Simulation summary

compound  space group  theory  remark  heat of formation [eV/atom]  experimental value
SrAuPb2Ge  I4mm  LDA  doubtful: it includes the strain energy of another functional's geometry  -0.3  -
TaMo2W3Al2  C2  r2SCAN  -  -0.2  -
Au₂La₃Si₄  C2/m  SevenNet-0 (machine-learned potential)  -  -0.9  -
BaNiS₃  P6₃/mmc  r2SCAN  -  -1.1  -
LaZnAl2Si  I4mm  optB86b-vdW  doubtful: it includes the strain energy of another functional's geometry  -0.5  -
CuF₆GeRb  P312  r2SCAN  -  -2.5  -
Al₂C₂Cr₃Hf  P3m1  SCAN  doubtful: it includes the strain energy of another functional's geometry  -0.2  -
Sc3RhCo2Ge3  Amm2  r2SCAN  -  -0.8  -
HgF (mercury(I) fluoride)  Fm3̄m  r²SCAN+D4  doubtful: it includes the strain energy of another functional's geometry  -0.9  Hg2F2 (I4/mmm): formation enthalpy = -485 kJ/mol (298 K)
Ag₂GdIn  Pm3̄m  PBEsol  -  -0.2  -
Co₃Fe₃Ni₂Pt₂  Pm  PBEsol  -  0.0  -
Ge3AsO4F3  P1  PBEsol  -  -1.6  -